HSE06-D3(BJ)//r2SCAN+rVV10 predicts that the reaction Hf(CH3)3* + Cl* + CH4(g) → Hf(CH3)4* + HCl(g) at a top Hf atom (originally bonded to 4 O and 3 Cl) on Cl-terminated m-HfO2(-111) (9.2 Cl nm⁻²) (in-plane supercell area: 1.31 nm2) (remark: not checked against measurements; includes the strain of a crowded layer; may include a rearrangement of the surface) has a ΔE_uptake of the ligand of 2.49 eV. ωB97M-V//r2SCAN+rVV10 predicts that the reaction Al(HCOO)* + F* + HCOOH(g) → Al(HCOO)2* + HF(g) at a top Al atom (originally bonded to 2 O and 2 F) on amorphous Al2O3 with 7.2 F per nm² (1.11 nm² cell) (remark: not checked against measurements; a state may be metastable; one patch of a glass that a learned potential made; the surface is metastable, as it has a lower form) has a ΔE_uptake of the ligand of 0.00 eV.